Computed values

compound  symmetry  case  functional  result
Ag1 Al1 P2 S6  P-31c  -  HSE06+D3  net spin moment 0.0 μ_B/atom
In1 Li1 Si1  P63mc  (10-10) surface  r2SCAN+rVV10  work function φ 3.0 eV